DFT results

According to r²SCAN, BaEuF5 (space group C2/c) has an electron density-of-states effective mass of 31 m_e, an electron effective density of states (Nc) at 300 K of 4.4e+21 cm^-3, a separation between the lowest conduction band and the next one of the same spin of 3.74 eV, a density of states effective mass of holes of 41 m_e, a valence-band effective DOS at 300 K of 6.7e+21 cm^-3 and an energy separation to the next valence band of the same spin of 0.02 eV.

At the r2SCAN+U+rVV10 level, Mn5VO12 (space group C2/m) shows a volume per atom of 10.5 Å^3/atom.

At the r²SCAN level, Ba6AuZn5 (space group Cmmm) shows an absorption cross section per particle volume (C_abs/V) for a small sphere immersed in water, 400 to 700 nm of 40 μm²/μm³ and an absorption cross section per particle volume (C_abs/V) for a small sphere immersed in water, 700 to 1350 nm of 8.5 μm²/μm³.

At the r²SCAN level, Mn2Si (space group I4/mmm) shows an average net Bader charge per Mn atom of 0.15 e and an average net Bader charge per Si atom of -0.31 e.